DFT results

WC gives the (11-20) surface of HgInPSe (R3m) (10.5 Å film) (remark: doubtful: it includes the strain energy of another functional's geometry) a surface energy γ of 0.49 J/m2.
vdW-DF2 predicts that a (10-11) slab of Hf-Zn compound Hf6Zn7 (R-3m, no. 166) (13.3 Å slab) (remark: doubtful: it includes the strain energy of another functional's geometry) has a surface energy γ of 1.65 J/m2.